Simulation summary

formula	symmetry	functional	formation enthalpy [eV/atom]
Ba4S3O	C2/m	r2SCAN	-2.38
ZrPd5Ga	P4/mmm	r2SCAN	-0.76
IrSc4Zn3	P4/mmm	r2SCAN	-0.62
Al4Hf2La	I4/mmm	WC	-0.36